Simulation summary

We ran GGA-PBEsol on a (111)-cut slab of Rh (~11 Å thick, outermost Rh replaced by Pd) and found that its density of states within about 0.2 eV of the Fermi level is 1.336 states/eV per atom.
When the (100) surface of FeNiB2 in Pmn21 (4.6 Å film) is calculated with DFT-LDA (remark: doubtful), the calculated band gap is 0.0 eV.
We ran GGA-PBEsol on In4N3Br2Cl in Cm and found that its mean distance from Cl to its 2 nearest neighbours is 2.561 Å and its mean distance from Br to its 2 nearest neighbours is 2.843 Å.
We ran GGA-PBEsol on the point defect Ge(Si)⁰ in ordered Si0.5Ge0.25Sn0.25 in P-4m2, tetragonal (cell size N_atoms = 32) and found that its mean outward shift of the defect site's first shell of neighbours is 0.037 Å and its largest shift of a host atom is 0.038 Å.
We ran GGA-PBEsol on a neutral As-on-Sb antisite in GaInAsSb in Pmm2 (32-atom cell, from the pure elements) and found that its defect formation energy is -0.3 eV.
When the (100) surface of BeCdSn2P4 in I-4 (14.2 Å film) is calculated with HSE06@PBE, the electron affinity is 4.5 eV.
We ran DFT-LDA on the point defect V(N)⁰ in NbW2CN2 in P-6m2, hexagonal (cell size N_atoms = 24) and found that its mean outward shift of the defect site's first shell of neighbours is 0.001 Å and its largest shift of a host atom is 0.033 Å.
When stannite-type Cu2CoSnS4 is calculated with GGA-PBEsol, the largest spin moment on one atom is 1.786 μB.
We ran PBE+D3 on the (10-10) surface of CaHgSb in P-62m, hexagonal (film 20.7 angstroms in thickness) (remark: doubtful: it includes the strain energy of another functional's geometry) and found that its surface energy is 0.4 J/m2.
When TiHfCN in P4mm, tetragonal is calculated with optB88-vdW, the density of states within about 0.4 eV of the Fermi level is 0.268 states/eV per atom.
We ran GGA-PBEsol on the (11-20) surface of TaAs in P-6m2, hexagonal (film 6.8 angstroms in thickness) and found that its ionization energy is 4.6 eV.
When a (110)-cut slab of KHg2 (~11 Å thick, outermost Hg replaced by Zn) is calculated with GGA-PBEsol (remark: doubtful), the density of states within about 0.2 eV of the Fermi level is 0.461 states/eV per atom.
When the point defect C(i)⁰ in smithsonite (ZnCO3) (40-atom simulation cell, with respect to the elemental phases) is calculated with DFT-LDA (remark: doubtful: it includes the strain energy of another functional's geometry), the defect formation energy is 4.6 eV.
We ran GGA-PBEsol on the point defect Ta(Nb)⁰ in TaNb2N3 in P-6m2, hexagonal (cell size N_atoms = 24) and found that its mean outward shift of the defect site's first shell of neighbours is -0.009 Å and its largest shift of a host atom is 0.010 Å.
We ran GGA-PBE on a neutral H interstitial in SnSiGe2 in Pmm2 (32-atom cell) and found that its largest shift of a host atom is 0.477 Å.
We ran GGA-PBE on the point defect Pb(Te)⁰ (site 1 of 2) in Pb3Cd2S3Te2 in Cm, monoclinic (cell size N_atoms = 30) (remark: doubtful) and found that its net spin moment of the cell is 0.222 μB and its largest spin moment on one atom is 0.124 μB.